First-principles data

With DFT-r2SCAN, we obtain for Er3PrS6 (P21/m, #11) (temp. 300 K) a third-order force as a percentage of the second-order force for classical thermal displacements of 17, a four-phonon percentage of the total scattering rate of heat-carrying phonons of 4 and an off-diagonal contribution to lattice thermal conductivity in percent of 6.
With r2SCAN+rVV10, we obtain for Ba2Se3 (Cmc21, #36) (temp. 300 K) a third-order force as a percentage of the second-order force for classical thermal displacements of 23, a four-phonon percentage of the total scattering rate of heat-carrying phonons of 15 and an off-diagonal contribution to lattice thermal conductivity in percent of 28.
Calculations on CsTe2O6 (R-3m, #166) (temp. 300 K) with DFT-r2SCAN yield a third-order force as a percentage of the second-order force for classical thermal displacements of 15, a four-phonon percentage of the total scattering rate of heat-carrying phonons of 14 and an off-diagonal contribution to lattice thermal conductivity in percent of 15.
With DFT-r2SCAN, we obtain for GeIrTe (P21/c) (at 300 K) a third-order force as a percentage of the second-order force for classical thermal displacements of 13, a four-phonon percentage of the total scattering rate of heat-carrying phonons of 3 and an off-diagonal contribution to lattice thermal conductivity in percent of 1.
With r2SCAN+rVV10, we obtain for ScAsS3 (Pnma, #62) (temp. 300 K) a third-order force as a percentage of the second-order force for classical thermal displacements of 18, a four-phonon percentage of the total scattering rate of heat-carrying phonons of 7 and an off-diagonal contribution to lattice thermal conductivity in percent of 4.
With r2SCAN+rVV10, we obtain for NbFeTe3 (P21/m, #11) (temp. 300 K) a third-order force as a percentage of the second-order force for classical thermal displacements of 19, a four-phonon percentage of the total scattering rate of heat-carrying phonons of 4 and an off-diagonal contribution to lattice thermal conductivity in percent of 2.
Calculations on VO (Pmmn, #59) (temp. 300 K) with r2SCAN+U yield a third-order force as a percentage of the second-order force for classical thermal displacements of 17, a four-phonon percentage of the total scattering rate of heat-carrying phonons of 6 and an off-diagonal contribution to lattice thermal conductivity in percent of 0.00.
Calculations on CuO (I4/m, #87) (temp. 600 K) with DFT-r2SCAN yield a third-order force as a percentage of the second-order force for classical thermal displacements of 28, a four-phonon percentage of the total scattering rate of heat-carrying phonons of 14 and an off-diagonal contribution to lattice thermal conductivity in percent of 3.